Computed values

We ran HSE06 (partly with r2SCAN force constants) + T-matrix and Boltzmann transport on substitutional Cr on the Al site (CrAl) in α-aluminum oxide (charge state 0, 3 unpaired spins, defect concentration 1e20 cm⁻³, isotropic average) (remark: the same calculation in r2SCAN missed its lab check; leaves out scattering by the defect's spin or reorientation) and found that its lattice thermal conductivity at 300 K (with only the defect's mass change) is 35.1 W/(m K) and its lattice thermal conductivity at 300 K (with only the defect's force-constant change) is 36.5 W/(m K).

When YCoGe2 (yttrium cobalt germanide) (Cmcm, No. 63) (r2SCAN-relaxed structure, c < a < b) is calculated with r2SCAN with spin–orbit coupling + Boltzmann transport with a constant mean free path (remark: not checked against measurements), the transverse orbital magnetoresistance Δρ/ρ (averaged over three axes, with field times mean free path at 100 T nm) is 1.4 %, the transverse orbital magnetoresistance Δρ/ρ (averaged over three axes, with field times mean free path at 1000 T nm) is 37 %, the longitudinal orbital magnetoresistance Δρ/ρ (averaged over three axes, with field times mean free path at 100 T nm) is 0.62 % and the longitudinal orbital magnetoresistance Δρ/ρ (averaged over three axes, with field times mean free path at 1000 T nm) is 17 %.

When interstitial O in amorphous In-Ga-O with an In/Ga atomic ratio of 3/1 (site that at defect charge 0 hosts a peroxo group, with two O–In bonds of 2.12 and 2.24 Å from one O and two of 2.20 and 2.28 Å from the other) is calculated with HISS (remark: a learned potential made the glass; not checked against measurements, and a related check on crystals missed; a single hole may be bound too weakly; one site in one model), the effective correlation energy U is -1.00 eV.

We ran HSE06 on r2SCAN geometries on a Ga atom (with a share of the trapped electrons; neighbours O at 1.94, 1.96, 1.96 and 1.98 Å; nearest metal Ga at 2.58 Å; 1.76 Å from the defect) at an O vacancy (charge 0; the missing O was bonded to 2 Ga and 1 Zn; nearest metals Ga at 1.6 Å, Ga at 1.8 Å, Zn at 2.5 Å, Ga at 3.0 Å and Ga at 3.3 Å) in amorphous Ga-Zn oxide (Ga:Zn = 5:1) (remark: such values missed their lab check; a learned potential made the glass) and found that its quadrupole coupling C_Q of ⁷¹Ga is 20.0 MHz and its field-gradient asymmetry η is 0.39.

When rutile TiO2 ((111) epi layer, fully strained to RuO2, sp. gr. Cm, ideal rutile cell setting, a ≤ b) is calculated with DFT (LDA) (remark: the same calculation in PBEsol on the r2SCAN+rVV10 structure missed its lab check; its symmetry isn't settled), the optical permittivity along a is 7.40, the optical permittivity along b is 7.40 and the optical permittivity along c is 8.65.

When the reaction Rh(acac)3(g) + Al(CH3)3(g) → RhAl(s) + 6 C2H4(g) + 6 CO(g) + 3 H2(g) (acac: acetylacetonate) is calculated with r2SCAN+rVV10//rev-vdW-DF2 (remark: this method missed its lab check, putting depositions too far uphill), the electronic reaction energy is 10.99 eV, the reaction free energy with each gas at 1 bar (200 °C) is 0.49 eV, the reaction free energy with each gas at 1 bar (300 °C) is -1.41 eV and the reaction free energy with each gas at 1 bar (400 °C) is -3.29 eV.

When the reaction SiBr2* → SiBr* + Br* on Si-terminated C54-TiSi2(111) precovered with 17.6 Si per nm² (1.36 nm² cell) is calculated with harmonic transition-state theory on optB88-vdW//rev-vdW-DF2 (remark: the same calculation in rev-vdW-DF2 missed its lab check on clean surfaces' barriers; the surface itself rearranges; the layer rearranges into a lower form than its reference; the layer has a lower arrangement that the search missed; the barrier may be far too high, as the path may not begin at the reactant's lowest pose; the search may have missed a lower arrangement of the layer), the log10 of the forward rate constant in s⁻¹ (200 °C) is 5.5, the log10 of the forward rate constant in s⁻¹ (300 °C) is 6.7, the log10 of the forward rate constant in s⁻¹ (400 °C) is 7.6 and the log10 of the backward rate constant in s⁻¹ (300 °C, per site at unit coverages) is 2.3.

We ran r2SCAN+rVV10 on the reaction [C4H11O2Si]* + Ru(tmm)(CO)3 → [C4H11O2Si]Ru(tmm)(CO)2* + CO (Ru(tmm)(CO)3 = tricarbonyl(trimethylenemethane)ruthenium) at a full inhibitor layer of butyltrihydroxysilane (bound by Si(nBu)(OH)3 + H* → SiC4H11O2* + H2O; 2.8 per nm²) on amorphous SiO2 with 4.1×10¹⁴ OH/cm² (1.45 nm² surface unit cell) (remark: not checked against measurements; an unconfirmed saddle; one patch of a glass that a learned potential made; the slab has a lower form) and found that its transition-state energy (relative to the separated reactants) is 1.05 eV and its activation barrier (from the adsorbed state) is 1.73 eV.

When a T-phase (P42/nmc) ZrO2 (101) film with 5 layers of metal ions and vacuum on both sides (planes indexed using lattice constants 3.6, 3.6, 5.2 Å, after adsorption of 6 H2O on each face of the 45 Å² cell) is calculated with r2SCAN+rVV10 (remark: not checked against measurements; some molecules are loosely bound and turn easily; sensitive to the arrangement of H; the k-mesh can miss a band edge), the electron affinity (from the bulk band edge, mean of both faces) is 1.21 eV.

We ran ωB97M-V//ωB97X-D3(BJ) on loss of neutral OH on electron ionization of gas-phase Os(OH) to leave Os⁺ and 2 free electrons (remark: not checked against measurements; includes a large, rough spin-orbit shift) and found that its thermochemical threshold energy at 0 K is 12.10 eV.

We ran rev-vdW-DF2 on Mn_Cu in the outermost atomic layer of Cu(111) and found that its height of Mn above the clean surface's top atoms is 0.17 Å, its displacement of Mn from the lattice site is 0.17 Å, its distance from Mn to the nearest Cu is 2.57 Å, its Bader charge of Mn is 0.53 e, its change in the slab's magnetic moment is 4.1 μB and its largest displacement of a host atom is 0.02 Å.

We ran r2SCAN+rVV10 with HSE06 band edges on Si at an interstitial site (Si_i) in monoclinic arsenic tritelluride (dopant-favourable growth limit, μ_Si − μ_Si(elemental) = -0.28 eV) (remark: a lower state may be missing; the defect may not keep this charge in a larger cell; not checked against measurements) and found that its formation energy with Fermi level at valence band top (charge +3) is 0.48 eV.

When As on O's site in monoclinic HfO2 (P21/c) (on the O site with 3 Hf neighbours at a mean 2.08 Å, net spin 1 μB at charge 0 and 0 μB at charge -1) is calculated with DFT-r2SCAN (remark: one charge is never the lowest (negative U); such barriers missed their lab check, and real ones can be far lower), the classical capture barrier from the configuration-coordinate curves (electron capture at charge 0) is 0.26 eV and the Marcus capture barrier (electron capture at charge 0) is 0.26 eV.

When one Y atom on an ideal, vacancy-free InSe ML membrane (freestanding) is calculated with rev-vdW-DF2 on r2SCAN+rVV10 geometries (remark: the same calculation in r2SCAN+rVV10 missed its lab check; may not be converged), the energy relative to the free atom (at the transition state for passing through) is -2.37 eV.

When the C54 TiSi2(001) / 4 atomic planes of hcp Ti(0001) / bcc Mo(110) junction (listed from the bottom up, matched at 7:19:21 surface cells, strained by up to 2.9%, each crystal's close-packed rows turned from the last one's by 11° then 0°, with a the shortest axis and c the longest) is calculated with DFT-r2SCAN (remark: an idealized interface; a lower structure may exist), the interlayer spacing (between the lower TiSi2 and the Ti) is 2.13 Å, the shortest Si-Ti distance (between the lower TiSi2 and the Ti) is 2.49 Å and the shortest Ti-Ti distance (between the lower TiSi2 and the Ti) is 2.64 Å.

We ran DFT-PBEsol on silver diffusion along the Σ5 (310)[001] symmetric tilt grain boundary in fcc gold (remark: the same calculation in r2SCAN missed its lab check) and found that its energy of the substitutional Ag above the most stable state of Ag there is 0.00 eV, its energy of the pair of substitutional Ag and a vacancy on Au sites above the most stable state of Ag there is 0.11 eV and its energy of the Ag interstitial or interstitialcy above the most stable state of Ag there is 0.92 eV.

We ran HSE06 on r2SCAN geometries on an O atom (bonded to 1 In, 1 Ga and 2 Zn; 3.09 Å from the defect) at an O vacancy holding two H (charge 0; as two H on metals; the missing O was bonded to 1 In, 1 Ga and 2 Zn; nearest metals Ga at 1.9 Å, Zn at 2.2 Å, In at 2.4 Å, Zn at 2.5 Å and Ga at 3.5 Å) in amorphous InGaZnO4 (cooled at 3 K/ps) (remark: such values missed their lab check; a learned potential made the glass) and found that its quadrupole coupling C_Q of ¹⁷O is 2.53 MHz.

We ran r2SCAN+rVV10 on monoclinic P21/c ZrO2 doped with 6.25% Ge on the cation sites (film constrained in plane to the (001) net of the polar phase, biaxially strained by -3%, own lowest-energy orientation, alloy modeled by one Zr30Ge2O64 SQS) and found that its mean Born effective charge of Ge is 4.50 e, its mean Born effective charge of Zr is 5.30 e and its mean Born effective charge of O is -2.62 e.

We ran PBE0-D3(BJ)/SMD//B3LYP-D4 on acid hydrolysis of the Si–C bond in the low-k organosilicate cluster model Si(OH)3-CH3 by aqueous H3O⁺ (dissociative mechanism, 3 additional explicit waters, etchant concentration 1 mol/L) (remark: this method missed its lab check; no saddle was found, so a constrained structure stands in for it; probably too high, as the hydronium must stay beside the bond) and found that its Gibbs energy of the second transition state relative to the separated reactants (Si-O forms, 25 °C) is 144.4 kJ/mol.

When the metathesis reaction AlF3 + Al(CH3)3 → Al(CH3)F2 + Al(CH3)2F in the gas phase is calculated with ωB97X-D3(BJ), the Al-C distance (new bond in the first product) is 1.92 Å, the Al-C Mayer bond order (new bond in the first product) is 1.13, the Hirshfeld charge on the Al in the first product is 0.73 e, the Al-F distance (new bond in the second product) is 1.67 Å, the Al-F Mayer bond order (new bond in the second product) is 1.06 and the Hirshfeld charge on the Al in the second product is 0.65 e.

When the gas-phase dissociative ionization e⁻ + SnCp(OH) → SnCp⁺ + OH + 2 e⁻ is calculated with CCSD(T)//ωB97X-D3(BJ) (remark: not checked against measurements), the thermochemical threshold energy at 0 K is 9.18 eV.

When electron-impact polar dissociation of GaBr gas to Br⁻ + Ga⁺ is calculated with B2GP-PLYP-D3(BJ)//ωB97X-D3(BJ) (remark: not checked against measurements), the thermochemical threshold energy at 0 K is 6.90 eV.

When the reaction Mo(CO)6 → Mo(CO)5* + CO* at a full inhibitor layer of butanoic acid (bound by nPrCOOH → C4H7O* + O* + ½ H2; 3.9 per nm²), less one molecule per cell, on bare (110) face of molybdenum (1.54 nm² surface unit cell) is calculated with optB88-vdW//r2SCAN+rVV10 (remark: not checked against measurements), the reaction energy (from the separated reactants to the adsorbed products) is -1.10 eV.

We ran DFT-r2SCAN on a C dangling bond (backed by three C, a C on a Si site of the top layer) with added F near the interface of SiO2 on the polar faces of 4H-SiC (model 4) (distance from interface 1 1.1 Å, within 4H-SiC, (0001) Si-face in contact with SiO2) (remark: one site in one model; shallow levels aren't counted; a lower structure may be missing) and found that its stable charge across the gap of 4H-SiC is 0.00 e.